Calculated properties

1. Ba (space group Im-3m): r²SCAN+D4 DOS near E_F (about ±0.2 eV) 1.211 states/eV per atom, mean magnitude of the group velocity on the Fermi surface 4.020 10⁵ m/s, G_H 6.23 GPa, polycrystalline Young's modulus (Hill) 15.06 GPa, elastic constant C11 13.08 GPa, elastic constant C12 6.43 GPa; vs lab value: shear modulus 4.8 GPa (bcc (A2), 298 K), Young's modulus 12.9 GPa (bcc), C11 12.6 GPa (single crystal), C12 8 GPa (single crystal)
2. orthorhombic Co3Rh (space group Cmmm, no. 65), -0.8% (010) biaxial strain: PBE DOS near E_F (about ±0.2 eV) 1.327 states/eV per atom, spin polarisation in the vicinity of the Fermi level -58.14 %, largest atomic spin magnetic moment 1.847 Bohr magnetons, E(ε) − E(0) 1.461 meV atom⁻¹, mean in-plane stress σ_∥ (positive = tensile) -2.203 GPa